First-principles data

| Crystal | Symmetry | Theory | Al–neighbour distance averaged over the 3 closest atoms [Å] | Ga–neighbour distance averaged over the 3 closest atoms [Å] |
|---|---|---|---|---|
| Ca2La2AlGa3Si4 | #8 | DFT-r2SCAN | 2.403 | 2.410 |